formula & system & method & remark & result \\
\hline
reaction Rh(cod)(Cp)* → Rh(Cp)* + cod* on Rh(211) precovered with 7.3 CO per nm² & 1.78 nm² cell, cod: 1,5-cyclooctadiene & harmonic transition-state theory on r2SCAN+rVV10//rev-vdW-DF2 & the same calculation in rev-vdW-DF2 missed its lab check on clean surfaces' barriers; the barrier may be far too high, as the path may not begin at the reactant's lowest pose; DFT didn't follow the whole path; the slab's lower magnetic state isn't used; may be too fast, as any rise to the separated fragments isn't counted & log10 of the reactive sticking coefficient at 300 °C, neglecting site blocking by the layer 0.0 \\
hydroxylated monoclinic HfO2(-111), with 2.3 terminal OH, 2.3 bridging OH and 2.3 H2O per nm² & recoil ejection of H from the surface, kick along the outward normal to the H atom, which has 1 H-O bond to the surface and is outermost, 1.31 nm² cell at 0 K & r²SCAN & not checked against measurements & ΔE for removal of neutral H to infinity (all atoms frozen) 5.09 eV \\